According to GGA-PBEsol, ordered Sc0.5In0.25Al0.25N [Pmmm] (at 20 GPa) has an electron effective mass of 0.24 electron masses.